DFT results

Q: What does LAK on r²SCAN geometries give for an O atom (bonded to 3 Ga; 3.75 Å from the defect) at an O vacancy with one H 3.0 Å away (charge -1; as H on metal; the missing O was bonded to 3 Ga; the metals nearest to the vacant site are Ga at 1.5 Å, Ga at 1.8 Å, Ga at 2.3 Å, Ga at 3.2 Å and Ga at 3.5 Å) in amorphous Ga2O3 (remark: such values missed their lab check; a learned potential made the glass; metals trap two of the electrons)?
A: The ¹⁷O quadrupole coupling C_Q (eQV_zz/h) is 4.87 MHz.

Task: estimate the DD-r²SCAN result for F on N's site next to In on Ga's site in wurtzite GaN (P63mc) (in its lowest form at each charge) (remark: not checked against measurements).
Answer: lowest principal value of the force dipole tensor at defect charge q = +2, Fermi level at the top of the valence band (positive when it dilates the crystal) 12.1 eV, intermediate principal component of the defect elastic dipole in charge state +2, Fermi energy at the valence-band maximum, positive for a defect that expands the host 17.7 eV and largest principal value of the elastic dipole tensor in charge state +2 with the Fermi level at the VBM (positive for lattice expansion) 19.7 eV